Calculated properties

## hydroxylated α-Al$_{2}$O$_{3}$(0001) with a bridging OH density of 15.3 nm⁻², band of the bend of OH bonded to two Al (mixed with the Al-O stretch of OH bonded to two Al; the 3rd highest in wavenumber of 4 such; 2 modes per cell) at the reacting site after the step O-H* + Hf(MeCp)2Me(OMe) → O-Hf(MeCp)2(OMe)* + CH4, 1.4 nm² cell
r2SCAN+rVV10 results
remark: the product may have lower forms; less sure, as it couples to atoms that were held
share of the assigned vibration in the band: 38 %

## Se-doped AlSb (F-43m, 6.25% of Sb sites substituted, 1.1×10²¹ cm⁻³), periodic array of neutral dopants, at the undoped r2SCAN+rVV10 lattice, no spin-orbit coupling
LAK on r2SCAN geometries results
remark: the same calculation in HSE06 missed its lab check
m*$_{e}$,opt of the undoped host in the RBA at matched carrier density: 0.413 m_0
ħω_p (unscreened, undoped host in the RBA, equal electron density): 1.89 eV

## (111) surface of CoSi$_{2}$, terminated by a Si-Co-Si trilayer and initially bare, after adsorbing 3.6 Cl per square nanometre, reaction Cl(g) → Cl(surface), 1.10 nm² cell
rev-vdW-DF2//r2SCAN+rVV10 results
remark: not checked against measurements
ΔE$_{r}$ averaged over coverage from 0 to this value: -3.33 eV

## WSi$_{2}$ [I4/mmm], bound Cl–vacancy pair, with the vacancy on the W site,, Cl next to 5 Si
r²SCAN results
d$_{min}$(Cl-Si): 2.07 Å
off-center displacement of Cl from the vacancy at the nearest ideal W site: 0.90 Å

## OH⁻ attack cleaving the Si–O bond of Si(CH$_{3}$)$_{2}$–O in the cyclic cluster Si(CH$_{3}$)$_{2}$O(SiH$_{2}$O) modelling a low-k organosilicate, in aqueous solution, 3 further explicit waters, etchant at 1 mol/L, direct path with no adduct
ωB97M-V/SMD//B3LYP-D4 results
remark: this method missed its lab check
ΔG of the reactant complex vs. separated reactants (25 °C): 34.5 kJ mol⁻¹
Gibbs free energy of the TS relative to separated reactants, Si-O formation with Si-O cleavage and H transfer, at 25 °C: 36.9 kJ mol⁻¹
free energy of the product complex with respect to the isolated reactants at 25 °C: -99.1 kJ mol⁻¹

## ferroelectric orthorhombic HfO$_{2}$, Rh on the Hf site ($\mathrm{Rh_{Hf}}$)
HSE results
remark: less sure for a partly filled d or f shell; the host's gap may be too narrow
ε(+/0) − E$_{v}$: 1.08 eV
E$_{c}$ − ε(+/0): 5.02 eV
ε(0/-) − E$_{v}$: 1.92 eV
E$_{c}$ − ε(0/-): 4.17 eV
ε(-/2-) − E$_{v}$: 3.66 eV
E$_{c}$ − ε(-/2-): 2.43 eV

## anatase TiO$_{2}$ [I4$_{1}$/amd], Ni on the Ti site ($\mathrm{Ni_{Ti}}$), net spin 1 μB at charge +1 and 0 μB at charge 0
DD-r2SCAN + one-dimensional multiphonon theory with HSE06 coupling results
remark: the same atoms are lower as another defect; a lower electronic state was found; the host also self-traps holes; from an extrapolated curve; such values missed their lab check badly, and real capture can be far faster
direct nonradiative multiphonon hole capture cross section at T = 300 K, initial charge state 0: 7e-15 cm²

## third transition state for Ti–O bond cleavage in Ti(OH)$_{3}$-OTi(OH)$_{3}$ (TiO$_{2}$ cluster model) by HF in water, no further explicit waters, etchant at 1 mol/L, a path on which the metal first binds the new group; at this point: Ti-O breaks
B3LYP-D4/C-PCM results
titanium–oxygen separation along the bond to the leaving group: 2.982 Å
modulus of the imaginary frequency ω$_{i}$: 71 cm-1

## reaction NiCp(NO)* → Ni(NO)* + (Cp)* on Ni-terminated δ-Ni2Si(100) (axes b < a < c) precovered with 13.4 Si per nm², 1.05 nm² cell
r2SCAN+rVV10//rev-vdW-DF2 results
remark: the same calculation in rev-vdW-DF2 missed its lab check on clean surfaces' barriers; the barrier may be too high, as the path starts above the reactants' lowest state; the surface itself rearranges; DFT didn't follow the whole path
transition-state energy relative to the gas-phase reactant: -1.55 eV

## the gas-phase dissociative ionization e⁻ + Zn(SiCl3)Cl → ZnCl + SiCl3⁺ + 2 e⁻
CCSD(T)//ωB97X-D3(BJ) results
remark: not checked against measurements
thermochemical threshold E$_{th}$(0 K): 11.00 eV

## AlN:Zn,Ge (16.7 and 16.7 cat%, respectively), layered hexagonal structure with the layers fixed flat, stress-free, one quasi-random Al32Zn8Ge8N48 cell
r2SCAN+rVV10 results
effective coordination number of N: 4.3
average bond length l$_{av}$ of N: 1.947 Å

## MgZnO2 [Pmc21], Er on Mg's site, an ordered alloy
r2SCAN with HSE06 band edges results
remark: a further charge may be stable; this method missed its lab check
maximum stable charge state: 1 e
q$_{min}$ (lowest stable charge state): 0.00 e

## rutile GeO$_{2}$ [P4$_{2}$/mnm], Ag on the Ge site ($\mathrm{Ag_{Ge}}$), net spin 2 μB at charge -1 and 1 μB at charge -2
HISS results
remark: the carrier changes its orbital on the way; such barriers missed their lab check, and real ones can be far lower
Marcus electron-capture barrier, q = -1: 0.07 eV
E$_{b}$,p (classical, CC diagram, q = -2 before capture): 1.67 eV
Marcus hole-capture barrier, q = -2: 1.46 eV

## amorphous GeSe network, reaction Ge-Se + NH3 → Ge-NH2 + H-Se of one molecule with one Ge-Se bond, at one 2.4 Å bond picked as typical, with the attacked Ge bonded to 2 Se and 2 Ge, and the leaving Se to 2 Ge at an angle of 96° to the bond
r2SCAN+rVV10 results
remark: this method missed its lab check on reaction energies; a learned potential made the glass; other bonds change too; the attacked bond doesn't fully break
energy of the product minus that of the free molecule plus the empty glass: 1.30 eV

## RuAl(110)/Pca2_1-Hf$_{0.5}$Zr$_{0.5}$O$_{2}$(001)/RuAl(110) heterostructure under short-circuit boundary conditions, 8 cation planes thick, ordered alloy, CsCl-type RuAl strained to fit the film, abrupt single-domain model, polarization counted from cubic fluorite, with 1 O added for each outermost cation at its top interface, polarized away from the top interface, at the interface that the polarization points away from
r2SCAN+rVV10 results
remark: not checked against measurements; an electrode reconstructed
areal density of contacts between oxygen in the film and aluminum in the electrode: 21.5 per nm²
minimum d(O–Al) across the interface (film O, electrode Al): 1.75 Å
average O(film)–Al(electrode) contact distance: 1.90 Å
areal density of contacts between oxygen in the film and ruthenium in the electrode: 20.2 per nm²
minimum d(O–Ru) across the interface (film O, electrode Ru): 2.03 Å
average O(film)–Ru(electrode) contact distance: 2.18 Å

## ZrN [Fm$\bar{3}$m], Sc diffusing by the vacancy mechanism, on Zr's site, paired with a vacancy of Zr
optB86b-vdW on r2SCAN geometries results
remark: the same calculation in r2SCAN missed its lab check
E$_{a}$ for diffusion at constant c$_{v}$: 4.45 eV

## the reaction HCOOH* → COOH* + H* on Ru(0001) precovered with 1.3 (Cp) per nm², 1.59 nm² cell
harmonic transition-state theory on rev-vdW-DF2 results
remark: this method missed its lab check on clean surfaces' barriers
lg(k$_{fwd}$/s⁻¹) at 200 °C: 10.7
lg(k$_{fwd}$/s⁻¹) at 300 °C: 11.0
lg(k$_{fwd}$/s⁻¹) at 400 °C: 11.2
log10 of the site-normalized backward rate constant in s⁻¹ at unit coverages, 300 °C: 3.4

## Ba- and Ta-codoped o-ZrO$_{2}$ (Pca2₁), Ba at 6.25% and Ta at 12.5% of the cation sublattice, stress-free, one quasi-random Zr26Ta4Ba2O64 cell, single domain, axis 1 the long one and 3 along the polarization as counted from fluorite
r²SCAN results
remark: not checked against measurements
piezoelectric stress constant e33: -1.86 C m⁻²
piezoelectric stress constant e31: -3.15 C m⁻²
piezoelectric stress constant e32: -2.64 C m⁻²
piezoelectric stress constant e15: -0.46 C m⁻²
piezoelectric stress constant e24: 0.51 C m⁻²

## dissociation of adsorbed Ti(CH$_{2}$)Cl$_{3}$ into adsorbed TiCl$_{3}$ and CH$_{2}$ on Si/Ti-terminated C54-TiSi$_{2}$(131) (axis setting a < b < c)
harmonic transition-state theory on r2SCAN+rVV10//rev-vdW-DF2 results
remark: the same calculation in rev-vdW-DF2 missed its lab check on barriers
lg(k$_{fwd}$/s⁻¹) at 200 °C: 5.9
lg(k$_{fwd}$/s⁻¹) at 300 °C: 7.1
lg(k$_{fwd}$/s⁻¹) at 400 °C: 7.9
log10 of the site-normalized backward rate constant in s⁻¹ at unit coverages, 300 °C: 1.0

## clean Ir(111), C atom (bonded to 3 H and C; one of 8 alike) of intact adsorbed Ti(OiPr)4, coverage 0.63 per nm²
RPBE ΔSCF on r2SCAN+rVV10 geometries results
remark: its lab check passed, but had no case like this
C 1s core-level binding energy relative to E$_{F}$ (calibrated against one experimental peak): 284.75 eV

## amorphous SiO2 with 1.4 free OH per nm², reaction Si(tfac)3* + Htfac(g) → Si(tfac)4* + H* (on O) (tfac = trifluoroacetylacetonate) at a top Si atom (originally bonded to 4 O), 1.45 nm² cell
ωB97M-V//r2SCAN+rVV10 results
remark: not checked against measurements; a state may be metastable; another Si also takes a fifth neighbour, which the equation doesn't show; crowded by its periodic images; one patch of a glass that a learned potential made; the site is in a strained three-membered ring; the surface is metastable, as it has a lower form
reaction energy of ligand uptake: -0.72 eV

## InGaZnO4 [P2/m], W on In's site next to a vacancy of Zn, Ga and Zn ordered in rows, charge 0, spin 1/2, on the In site with 6 O at a mean 2.19 Å, about C1 symmetry, nucleus: Ga with 5 O at 1.86 to 2.04 Å, 3.15 Å from the atom with the most spin
HSE results
remark: sensitive to the k-mesh
⁶⁹Ga quadrupole coupling constant: 20.7 MHz
quadrupolar asymmetry parameter η$_{Q}$: 0.71
Voronoi spin population of the atom: 0.010 electrons
l = 0 projected spin population in the atom's PAW sphere: 0.008 electrons
p-orbital spin population in the atom's PAW sphere: 0.004 electrons

## near-interface Ge dangling bond with two O and one Ge back-bonds at GeO$_{2}$ on Ge(001) (model 2), 1.1 Å into the amorphous GeO2 from interface 1, total charge 0, reaction: Ge• + HCl → Ge-Cl + H
HSE results
remark: one path at one site in one model; the released atom ends up bonded, not free; may include a change elsewhere in the stack; the start is hardly a minimum; not checked against measurements
formation energy of the initial state from the neutral dangling bond and gas-phase HCl: 0.73 eV

## w-AlN, vacancy–Hf defect pair ($\mathrm{V_{N}}$–$\mathrm{Hf_{Al}}$), charge +1, spin 1/2, about Cs symmetry
r2SCAN on HSE06 geometries results
sum of Al atomic spin populations: 0.39 electrons
sum of Hf atomic spin populations: 0.35 electrons
sum of N atomic spin populations: 0.26 electrons

## reaction AlH(N(CH3)2)2* → AlH(N(CH3)2)* + N(CH3)2* on Al-terminated Ni2Al3(10-11)
rev-vdW-DF2 results
remark: this method missed its lab check
activation energy (E$_{a}$) relative to the adsorbed reactant state: 0.73 eV
transition-state energy relative to the gas-phase reactant: -2.49 eV

## F-for-O substitution in amorphous In-Ga oxide with 2 In to every 1 Ga, mean over 3 sites with 1 In + 1 Ga around the defect's anion
HSE results
remark: a learned potential made the glass; not checked against measurements; a lower hop is often missed; one hop doesn't show how mobile it is; the sites that gave a value needn't be typical
lowest single-hop migration barrier of F, charge +1: 0.94 eV

## clean Pd(111), Cl atom (bonded to Hf) of intact adsorbed HfCl4, coverage 0.95 per nm²
RPBE ΔSCF on r2SCAN+rVV10 geometries results
remark: not checked against measurements; a charge-transfer final state, so the main line may lie higher
Cl 2p3/2 BE shift (after adding the work function of the surface without adsorbates, reference: Cl attached to Hf in HfCl$_{4}$ vapor): -3.12 eV

## amorphous In-Zn oxide (In:Zn = 2:1), O atom (bonded to 4 In; 3.16 Å from the defect) at interstitial H (charge -1; as H on metal; nearest metals In at 1.9 Å, In at 2.0 Å, In at 2.2 Å, In at 3.0 Å and Zn at 3.3 Å)
LAK on r2SCAN geometries results
remark: such values missed their lab check; a learned potential made the glass; usually not the lowest form at this charge; includes a lasting rearrangement of the glass
¹⁷O quadrupole coupling constant (C_Q): 3.03 MHz

## amorphous InGaZnO_x (In/Ga/Zn molar ratio 3/2/1), In atom (bonded to 6 O at 2.06 to 2.40 Å), defect-free, quenched sample 3
LAK on r2SCAN geometries results
remark: such values missed their lab check, which had only other elements; a learned potential made the glass
¹¹⁵In nuclear quadrupole coupling constant (C_Q): -203 MHz

## amorphous form of In$_{2}$O$_{3}$, In atom (bonded to 5 O; 2.68 Å from the defect) at interstitial H (charge +1; as a hydroxyl; nearest metals In at 2.6 Å, In at 2.7 Å, In at 2.8 Å, In at 2.9 Å and In at 2.9 Å)
r²SCAN results
remark: such values missed their lab check, which had only other elements; a learned potential made the glass
¹¹⁵In nuclear quadrupole coupling constant (C_Q): -120 MHz
η$_{Q}$: 0.16

## H/Si(100)-(2×1) (two H per dimer, one on each atom), one impact of a neutral 25 eV Kr atom, incident along the normal, on a line that passes 1.92 Å from Si 1.2 Å below the top and 0.14 Å from Si 2.5 Å below the top, slab at 0 K
r2SCAN molecular dynamics results
remark: one trajectory, not a mean
projectile–H distance of closest approach: 2.80 Å
projectile–Si distance of closest approach: 1.88 Å
energy of the most energetic Si recoil in the target: 8.28 eV
energy of the most energetic H recoil in the target: 0.05 eV

## gaseous MoF2Cl3, name: trichlorodifluoromolybdenum
binary-encounter-Bethe (BEB) theory on Hartree-Fock orbitals with an ωB97M-V threshold results
remark: not checked against measurements; its ionization threshold is unsure
rate coefficient for ionization by electron impact (Maxwell–Boltzmann distribution, k_BT_e = 2 eV): 1.5e-16 m³/s
rate coefficient for ionization by electron impact (Maxwell–Boltzmann distribution, k_BT_e = 3 eV): 1.6e-15 m³/s